[optB88-vdW//r2SCAN+rVV10] a-SiO₂ slab with 4.1 surface OH per nm², methoxo(methyl)bis(methylcyclopentadienyl)hafnium adsorbed on a full inhibitor layer of butylphosphonic acid (bound by BuPO3H2 + OH* → PC4H10O3* + H2O; 3.4 per nm²), 1.45 nm² periodic slab model (remark: not checked against measurements; one patch of a glass that a learned potential made; the slab has a lower form): molecular adsorption energy (negative if bound) = -1.36 eV
[rev-vdW-DF2//r2SCAN+rVV10] MgCl₂(101̄4), reaction Mg* + 2 Cl* + CF3COOH(g) → Mg vacancy + MgCl(CF3COO)(g) + HCl(g) at a top Mg atom (originally bonded to 5 Cl), in-plane supercell area: 1.56 nm2 (remark: r2SCAN+rVV10 missed its lab check on which materials etch): overall reaction energy per atom removed = 2.84 eV